{"compound": "o-HfO2", "space_group": "Pca21", "system": "Si_Hf-Mg_Hf, charge -1, spin 1/2, about C1 symmetry, nucleus: O with 1 Mg at 2.03 Å and 2 Hf at 2.04 to 2.11 Å, 2.98 Å from the atom with the most spin", "method": "r2SCAN on HSE06 geometries", "remark": "this charge is never the stable one; the electron may be partly the host's own", "CQ(¹⁷O) [MHz]": 1.29, "atomic spin population (Voronoi partitioning) [electrons]": 0.025}
{"compound": "monoclinic ZrO2", "space_group": "P21/c", "system": "point defect Ir_Zr, charge +3, spin 2, about C1 symmetry, nucleus: O with 1 Ir at 1.86 Å and 2 Zr at 2.20 to 2.26 Å, 1.86 Å from the atom with the most spin", "method": "r2SCAN on HSE06 geometries", "CQ(¹⁷O) [MHz]": -4.75, "atomic spin population (Voronoi partitioning) [electrons]": 0.307}